Cd$_3$Mg$_2$TeS$_4$ (space group I$\bar{4}$m2), substitutional fluorine impurity at the sulfur site, 4f site at (0, 0.5, 0.64)
functional: r2SCAN+rVV10 with HSE06 band edges
(+/−) thermodynamic transition level above the valence band edge: 1.25 eV
(+/−) thermodynamic transition level below the conduction band edge: 0.52 eV

OsCsP (space group P4/nmm)
functional: r2SCAN+rVV10
N(E$_F$) with SOC: 0.43 per eV per atom